DFT results

Q: What does r2SCAN meta-GGA give for tetragonal IrIn₅ intermetallic (I4/mcm)?
A: The states at Fermi level with spin-orbit coupling is 0.38 per eV per atom.

Task: estimate the r2SCAN meta-GGA result for hexagonal ScZrAu₂Ga₂ intermetallic (P6̄m2).
Answer: quadrupole coupling size (Zr) 21.0 MHz, highest NQR line (Zr) 6.29 MHz, field gradient Vzz (Ga) 5.53 ×10²¹ V/m², field gradient's asymmetry (Ga) 0.00, quadrupole coupling size (Ga) 22.9 MHz and highest NQR line (Ga) 11.4 MHz